DFT results

SrFe2Ni3 in P6/mmm by r2SCAN → volume 15.0 Å³ per atom
Ca5V3O13 in P-1 by r²SCAN+U → volume 13.6 Å³ per atom
YSc2O4 in Cmcm by r2SCAN → volume 11.9 Å³ per atom
NiAuIn3 in P3m1 by r²SCAN+rVV10 → volume 19.5 Å³ per atom